According to DFT (r2SCAN), GaIn5Zn (C2/c) has a volume-normalised absorption cross-section of a small spherical particle in water over 400–700 nm of 3.8 μm²/μm³ and a volume-normalised absorption cross-section of a small spherical particle in water over 700–1350 nm of 0.93 μm²/μm³. According to DFT (r2SCAN), CuGeZr (Pnma) has a volume-normalised absorption cross-section of a small spherical particle in water over 400–700 nm of 13 μm²/μm³ and a volume-normalised absorption cross-section of a small spherical particle in water over 700–1350 nm of 5.5 μm²/μm³.